Computed values

r2SCAN+rVV10 with HSE06 band edges predicts that Cmcm DyCl₃ (001) covered by P3̄m1 MgCl₂ (0001), lattice match 2 (remark: 4f levels left out) has a valence band offset (MgCl₂ relative to DyCl₃) of -0.253 eV and a conduction band offset (MgCl₂ relative to DyCl₃) of 1.96 eV.
r2SCAN+rVV10 with HSE06 band edges predicts that P4₂/mnm TiO₂ (100) covered by I4̄ InPS₄ (100) has a valence band offset (InPS₄ relative to TiO₂) of 0.984 eV and a conduction band offset (InPS₄ relative to TiO₂) of 1.08 eV.
r2SCAN+rVV10 with HSE06 band edges predicts that Immm LiC (101) covered by P3̄m1 SnS₂ (0001) has a valence band offset (SnS₂ relative to LiC) of -0.939 eV and a conduction band offset (SnS₂ relative to LiC) of -3.30 eV.
r2SCAN+rVV10 gives a film of Pm3̄m TlBr (110) on Fm3̄m RbBr (110) a work of separation W_sep of 0.369 J m-2, a minimum distance across the interface d_min of 3.33 Å and an interfacial dipole of 0.658 eV.